First-principles data

Crystal & Symmetry & Theory & Result \\
\hline
CuGa$_2$Ir$_2$NiTi$_2$ & No. 115 & DFT (r2SCAN) & 3d orbital population per Ti atom (occupied states) 2.9; barycentre of the filled part of the Ti 3d band referenced to the Fermi energy -2.64 eV; 3d orbital population per Ni atom (occupied states) 8.8; barycentre of the filled part of the Ni 3d band referenced to the Fermi energy -2.58 eV; 5d orbital population per Ir atom (occupied states) 8.0; barycentre of the filled part of the Ir 5d band referenced to the Fermi energy -3.42 eV \\
C$_{38}$H$_{32}$As$_2$ & No. 5 & r2SCAN+rVV10 & 4p orbital population per As atom (occupied states) 2.9; occupied As 4p band centre relative to the VBM -2.46 eV \\
C$_{12}$H$_8$N$_2$O$_4$Zn & No. 43 & r2SCAN+rVV10 & 2p orbital population per N atom (occupied states) 3.7; occupied N 2p band centre relative to the VBM -4.64 eV; 1s orbital population per H atom (occupied states) 0.7; occupied H 1s band centre relative to the VBM -5.92 eV; 3d orbital population per Zn atom (occupied states) 10; occupied Zn 3d band centre relative to the VBM -4.18 eV \\
Ca$_2$N$_6$NpY$_3$ & No. 12 & DFT (r2SCAN) & 4d orbital population per Y atom (occupied states) 1.4; occupied Y 4d band centre relative to the VBM -2.53 eV; 6d orbital population per Np atom (occupied states) 1.9; occupied Np 6d band centre relative to the VBM -3.07 eV; 5f orbital population per Np atom (occupied states) 3.7; occupied Np 5f band centre relative to the VBM -1.25 eV \\
BaRhSb$_2$ & No. 63 & r2SCAN+rVV10 & 5p orbital population per Ba atom (occupied states) 6.0; barycentre of the filled part of the Ba 5p band referenced to the Fermi energy -13.57 eV; 4d orbital population per Rh atom (occupied states) 8.5; barycentre of the filled part of the Rh 4d band referenced to the Fermi energy -2.54 eV; 5s orbital population per Sb atom (occupied states) 1.7; barycentre of the filled part of the Sb 5s band referenced to the Fermi energy -9.58 eV \\
ScRh2Sb & Fm-3m & DFT (r2SCAN) & 5p orbital population per Sb atom (occupied states) 3.4; barycentre of the filled part of the Sb 5p band referenced to the Fermi energy -4.91 eV \\
Bi$_6$Ti$_6$Zr & No. 191 & DFT (r2SCAN) & 4d orbital population per Zr atom (occupied states) 3.2; barycentre of the filled part of the Zr 4d band referenced to the Fermi energy -2.07 eV; 3d orbital population per Ti atom (occupied states) 3.1; barycentre of the filled part of the Ti 3d band referenced to the Fermi energy -1.71 eV; 6s orbital population per Bi atom (occupied states) 1.7; barycentre of the filled part of the Bi 6s band referenced to the Fermi energy -11.85 eV \\
Al$_6$Ru$_5$ & No. 71 & DFT (r2SCAN) & 4d orbital population per Ru atom (occupied states) 7.7; barycentre of the filled part of the Ru 4d band referenced to the Fermi energy -2.06 eV; 3p orbital population per Al atom (occupied states) 1.9; barycentre of the filled part of the Al 3p band referenced to the Fermi energy -3.52 eV \\
SrZn6Ga4 & P-6m2 & DFT (r2SCAN) & 3d orbital population per Zn atom (occupied states) 10; barycentre of the filled part of the Zn 3d band referenced to the Fermi energy -7.82 eV; 4s orbital population per Ga atom (occupied states) 1.5; barycentre of the filled part of the Ga 4s band referenced to the Fermi energy -6.67 eV; 4p orbital population per Ga atom (occupied states) 3.2; barycentre of the filled part of the Ga 4p band referenced to the Fermi energy -3.38 eV \\
Na3BaSr2BiSb2 & Amm2 & r2SCAN+rVV10 & 5p orbital population per Ba atom (occupied states) 6.0; occupied Ba 5p band centre relative to the VBM -13.55 eV; 6s orbital population per Bi atom (occupied states) 1.8; occupied Bi 6s band centre relative to the VBM -9.76 eV; 6p orbital population per Bi atom (occupied states) 4.8; occupied Bi 6p band centre relative to the VBM -1.16 eV \\
Am$_3$Mn$_2$O$_{14}$Sb$_3$ & No. 166 & r2SCAN+U & 5s orbital population per Sb atom (occupied states) 0.7; occupied Sb 5s band centre relative to the VBM -10.17 eV; 5p orbital population per Sb atom (occupied states) 1.1; occupied Sb 5p band centre relative to the VBM -6.95 eV; 2p orbital population per O atom (occupied states) 5.0; occupied O 2p band centre relative to the VBM -4.60 eV \\
monoclinic thulium niobate & - & DFT (r2SCAN) & 5d orbital population per Tm atom (occupied states) 1.1; occupied Tm 5d band centre relative to the VBM -2.99 eV; 4d orbital population per Nb atom (occupied states) 2.5; occupied Nb 4d band centre relative to the VBM -3.49 eV; 2p orbital population per O atom (occupied states) 4.8; occupied O 2p band centre relative to the VBM -2.19 eV \\
AmBa$_2$O$_6$Yb & No. 12 & DFT (r2SCAN) & 6d orbital population per Am atom (occupied states) 1.6; occupied Am 6d band centre relative to the VBM -3.23 eV; 5f orbital population per Am atom (occupied states) 5.8; occupied Am 5f band centre relative to the VBM -1.23 eV; 2p orbital population per O atom (occupied states) 4.9; occupied O 2p band centre relative to the VBM -2.30 eV \\
InPd$_5$Sn & No. 123 & DFT (r2SCAN) & 5s orbital population per Sn atom (occupied states) 1.4; barycentre of the filled part of the Sn 5s band referenced to the Fermi energy -7.79 eV; 5p orbital population per Sn atom (occupied states) 2.5; barycentre of the filled part of the Sn 5p band referenced to the Fermi energy -3.22 eV \\
BaInIr & No. 12 & DFT (r2SCAN) & 5p orbital population per Ba atom (occupied states) 5.9; barycentre of the filled part of the Ba 5p band referenced to the Fermi energy -13.66 eV; 5d orbital population per Ir atom (occupied states) 8.2; barycentre of the filled part of the Ir 5d band referenced to the Fermi energy -2.43 eV; 5s orbital population per In atom (occupied states) 1.5; barycentre of the filled part of the In 5s band referenced to the Fermi energy -5.35 eV \\
Hf3TaMn8 & P1 & DFT (r2SCAN) & 5d orbital population per Hf atom (occupied states) 3.2; barycentre of the filled part of the Hf 5d band referenced to the Fermi energy -1.98 eV; 5d orbital population per Ta atom (occupied states) 4.1; barycentre of the filled part of the Ta 5d band referenced to the Fermi energy -1.91 eV; 3d orbital population per Mn atom (occupied states) 5.7; barycentre of the filled part of the Mn 3d band referenced to the Fermi energy -2.76 eV \\
CuInPtTi & No. 216 & DFT (r2SCAN) & 5s orbital population per In atom (occupied states) 1.2; barycentre of the filled part of the In 5s band referenced to the Fermi energy -6.88 eV; 5p orbital population per In atom (occupied states) 2.7; barycentre of the filled part of the In 5p band referenced to the Fermi energy -3.61 eV \\
C$_2$Fe$_2$Sc & No. 70 & DFT (r2SCAN) & 3d orbital population per Sc atom (occupied states) 1.8; barycentre of the filled part of the Sc 3d band referenced to the Fermi energy -3.06 eV; 3d orbital population per Fe atom (occupied states) 6.7; barycentre of the filled part of the Fe 3d band referenced to the Fermi energy -2.73 eV; 2p orbital population per C atom (occupied states) 3.4; barycentre of the filled part of the C 2p band referenced to the Fermi energy -5.14 eV \\
Ir$_2$NbV$_5$ & No. 115 & DFT (r2SCAN) & 4d orbital population per Nb atom (occupied states) 4.4; barycentre of the filled part of the Nb 4d band referenced to the Fermi energy -2.77 eV; 3d orbital population per V atom (occupied states) 3.9; barycentre of the filled part of the V 3d band referenced to the Fermi energy -1.93 eV; 5d orbital population per Ir atom (occupied states) 7.8; barycentre of the filled part of the Ir 5d band referenced to the Fermi energy -3.97 eV \\
MoNbTa$_2$ & No. 123 & DFT (r2SCAN) & 5d orbital population per Ta atom (occupied states) 3.9; barycentre of the filled part of the Ta 5d band referenced to the Fermi energy -1.84 eV; 4d orbital population per Nb atom (occupied states) 4.3; barycentre of the filled part of the Nb 4d band referenced to the Fermi energy -1.70 eV; 4d orbital population per Mo atom (occupied states) 5.3; barycentre of the filled part of the Mo 4d band referenced to the Fermi energy -1.95 eV \\
Fr2KInF6 & Fm-3m & DFT (r2SCAN) & 3p orbital population per K atom (occupied states) 6.0; occupied K 3p band centre relative to the VBM -9.12 eV; 5s orbital population per In atom (occupied states) 0.4; occupied In 5s band centre relative to the VBM -3.29 eV; 5p orbital population per In atom (occupied states) 0.6; occupied In 5p band centre relative to the VBM -2.06 eV \\
Bi$_3$Cl$_3$EuO$_4$ & No. 107 & r2SCAN+rVV10 & 5d orbital population per Eu atom (occupied states) 1.0; barycentre of the filled part of the Eu 5d band referenced to the Fermi energy -5.22 eV; 4f orbital population per Eu atom (occupied states) 6.6; barycentre of the filled part of the Eu 4f band referenced to the Fermi energy -0.48 eV; 6s orbital population per Bi atom (occupied states) 1.8; barycentre of the filled part of the Bi 6s band referenced to the Fermi energy -11.47 eV \\
Ge$_4$NiRh$_3$ & No. 6 & DFT (r2SCAN) & 3d orbital population per Ni atom (occupied states) 8.9; barycentre of the filled part of the Ni 3d band referenced to the Fermi energy -2.06 eV; 4d orbital population per Rh atom (occupied states) 8.4; barycentre of the filled part of the Rh 4d band referenced to the Fermi energy -2.85 eV; 4s orbital population per Ge atom (occupied states) 1.4; barycentre of the filled part of the Ge 4s band referenced to the Fermi energy -8.98 eV \\
HMg$_2$Pd$_6$ & No. 225 & DFT (r2SCAN) & 4d orbital population per Pd atom (occupied states) 9.5; barycentre of the filled part of the Pd 4d band referenced to the Fermi energy -2.58 eV; 1s orbital population per H atom (occupied states) 1.1; barycentre of the filled part of the H 1s band referenced to the Fermi energy -7.11 eV \\